First-principles data

formula & space group & system & theory & remark & result \\
\hline
beta-Si3N4 & P63/m & Hf on Si's site, charge -1, spin 1/2, about Cs symmetry & PBEsol on HSE06 geometries & - & net spin on all the Hf atoms 0.34 electrons; net spin on all the N atoms 0.32 electrons; net spin on all the Si atoms 0.34 electrons \\
h-BN & P63/mmc & P on N's site & HSE06 hybrid DFT & a charge may not be stable & lowest stable charge -2 e \\
amorphous phase of RhSi & - & from a melt-quench simulation & LDA on PBEsol geometries & not fully relaxed; a learned potential made the glass & density of states at the Fermi level 0.33 states/(eV atom); energy above the Pnma crystal 0.226 eV/atom \\
amorphous indium gallium zinc oxide with an atomic ratio of In:Ga:Zn = 5:1:3 & - & O atom (neighbours Zn at 2.03 Å (which has 4 O), Zn at 2.06 Å (4 O), In at 2.24 Å (5 O), In at 2.26 Å (5 O); 2.94 Å from the defect) at an O vacancy (charge +1; the missing O was bonded to 4 In; nearest metals In at 2.0 Å, In at 2.0 Å, In at 2.3 Å, In at 3.6 Å and In at 3.7 Å) & r2SCAN meta-GGA & a learned potential made the glass; it may ionize in a larger cell; this form is never the stable one in HSE06 & net s spin on the atom (in its PAW sphere) 0.004 electrons; net p spin on the atom (in its PAW sphere) 0.035 electrons \\
densified form of amorphous SiO$_{2}$ & - & one H2O molecule & r2SCAN+rVV10 & not checked against measurements; the glass is a bond-switching model & solution energy at the lowest site (from the free gas, negative if bound, median over 5 cells) -0.60 eV; solution energy at the lowest site with zero-point energy (from the free gas, negative if bound, median over 5 cells) -0.45 eV \\
2H-WSe$_{2}$ & - & Ir-on-W substitution (Ir$_{\mathrm{W}}$) & HSE06 hybrid DFT & spin-orbit coupling matters here, and is left out; less sure for a partly filled d or f shell & transition level above valence band (+1/0) 0.63 eV; transition level below conduction band (+1/0) 0.88 eV; transition level above valence band (0/-1) 0.92 eV; transition level below conduction band (0/-1) 0.60 eV \\
reconstructed, F-bearing fluorinated monoclinic HfO$_{2}$($\bar{1}$11) after substitution of F for O (1.5 O sites per nm², 2 F per site) & - & surface unit cell of 1.31 nm² & r2SCAN+rVV10 & a rebuilt layer, which a real surface needn't reach; from a provisional projection & mean ICOHP of the intact back bonds to F, O before the modification (surface Hf bonded to 1 F of the added atoms) -4.06 eV; mean ICOHP of the intact back bonds to F, O after the modification (surface Hf bonded to 1 F of the added atoms) -4.18 eV \\
ZnGaInO$_{4}$ & P2/m, #10 & complex of a Li-on-Zn substitution and a Sn-on-In substitution (Li$_{\mathrm{Zn}}$–Sn$_{\mathrm{In}}$), cation-ordered cell, minimum-energy defect configuration for every charge state & HSEsol & the pair may not be bound; the supercell may bias an open shell's anisotropy; not checked against measurements & lowest principal value of the elastic dipole (positive if it expands the crystal) (charge +1, Fermi level at the valence band top) -3.6 eV; middle principal value of the elastic dipole (positive if it expands the crystal) (charge +1, Fermi level at the valence band top) -2.5 eV; highest principal value of the elastic dipole (positive if it expands the crystal) (charge +1, Fermi level at the valence band top) 0.9 eV \\